DFT results

crystal	space group	case	theory	remark	result
amorphous Si4O5N2	-	over 5 cells of 110 atoms	r2SCAN+rVV10	a learned potential made the glass	density 2.50 g/cm³
EtCp–SiI bond cleavage in adsorbed cyclo[C(CH₂CH₃)(SiI)CHCHCHCH] on Si-terminated CoSi₂(111) (both fragments adsorbed)	-	-	optB88-vdW//rev-vdW-DF2	not checked against measurements	ΔE_rxn (species adsorbed separately) 0.02 eV
wurtzite-type ZnS	-	stress-free, single domain	r2SCAN+rVV10	-	clamped-ion piezoelectric coefficient e33 -0.73 C/m²; ion-relaxation contribution to e33 0.94 C/m²; C33 at fixed internal atomic coordinates 187 GPa
OH-terminated amorphous TiO₂ (4.1 OH nm⁻²)	-	reaction C5H13O2Si* + H2 → C5H14O2Si + H* at a full inhibitor layer of trimethoxy(propyl)silane (bound by Si(nPr)(OMe)3 + H* → SiC5H13O2* + CH4O; 2.0 per nm²), lateral cell area: 1.46 nm²	r2SCAN+rVV10	this method missed its lab check on layers' densities and losses; one patch of a glass that a learned potential made	activation energy E_a referenced to the adsorbed state 2.28 eV; TS energy relative to separated reactants 2.17 eV; ΔE_rxn (separated reactants → adsorbed products) 1.34 eV; overall energy change of reaction from isolated reactants to isolated products 2.44 eV; reaction energy including product desorption, relative to the separated reactants, with the surface annealed 2.32 eV; energy of desorption of the volatile product 1.09 eV
gaseous ZrCp(NH2)3⁻	-	doublet, anion of: triamido(cyclopentadienyl)zirconium	ωB97X-D3(BJ)	more diffuse functions might bind the anion more; the ion is at best metastable	net atomic charge of zirconium in the Hirshfeld scheme 0.41 e; total Hirshfeld charge of the cyclopentadienyl group -0.40 e; lowest Hirshfeld group charge among the amido ligands -0.35 e; most positive Hirshfeld fragment charge of an amido ligand -0.31 e; spin population (Hirshfeld) of the zirconium atom 0.68; integrated spin density on the cyclopentadienyl moiety (Hirshfeld partitioning) 0.18
(100) surface of β-ZrF₄	-	reaction Zr* + 4 F* + 4 HCOOH(g) → Zr vacancy + Zr(HCOO)4(g) + 4 HF(g) at a top Zr atom (originally bonded to 6 F), lateral cell area of 1.54 nm²	RPBE//r2SCAN+rVV10	r2SCAN+rVV10 missed its lab check on which materials etch	overall reaction energy per removed atom 2.50 eV
PtAl2	Fm-3m	fluorite-type structure, in tension along [110], other stresses relaxed	RPBE	-	true stress σ at a tensile strain of 15% 18.5 GPa; true stress σ at a tensile strain of 17.5% 20.1 GPa
wurtzite GaN with Hf on 18.8% of the cation sites and compensating vacancies on 6.25% of the cation sites	-	stress-free, one quasi-random Ga36Hf9N48 cell, single domain	r2SCAN+rVV10	not checked against measurements	elastic constant C11 283 GPa; elastic constant C12 128 GPa; elastic constant C13 108 GPa; elastic constant C33 219 GPa; elastic constant C44 75 GPa